First-principles data

DFT (PBEsol) run on tetragonal Ag2InBS4 [I-4, #82], (001) plane strained biaxially by +3%, remaining dimensions unchanged (remark: doubtful) finished: mean electronic relative permittivity = 8.216, long-wavelength refractive index (mean over directions) = 2.866
BLYP+D3 run on α-O [C2/m], at 3 GPa (remark: without LO-TO splitting) finished: highest zone-center phonon = 1485 cm⁻¹